Calculated properties

Q: What does LAK on r²SCAN geometries give for an O atom (bonded to 1 Ga and 3 Zn; 2.96 Å from the defect) at interstitial H (charge -1; as H on metal; nearest metals Zn at 1.7 Å, Zn at 1.7 Å, Zn at 3.1 Å, Zn at 3.1 Å and Zn at 3.3 Å) in amorphous oxide with a metal composition of In:Ga:Zn = 1:3:6 (remark: such values missed their lab check; a learned potential made the glass; usually not the lowest form at this charge; the sign means little, as η is near 1)?
A: The C_Q (e²qQ/h) of ¹⁷O is -2.08 MHz.

Q: What does DFT-r2SCAN give for an O atom (bonded to 3 Ga at 1.85 to 1.95 Å) (the highest in coupling of 3 such) in amorphous Ga2O3 (defect-free, quenched sample 6) (remark: such values missed their lab check; a learned potential made the glass)?
A: The C_Q (e²qQ/h) of ¹⁷O is 6.40 MHz and the asymmetry parameter η of the electric field gradient tensor is 0.57.